First-principles data

| Compound | Symmetry | Case | Method | Calculated bandgap energy [eV] |
|---|---|---|---|---|
| NaLaTe₂ | P-3m1 | - | HSE | 2.05 |
| Cs4AuHCl2 | P2/m | +1.5% uniaxial strain along [010], other dimensions held | DD-RSH-CAM | 4.92 |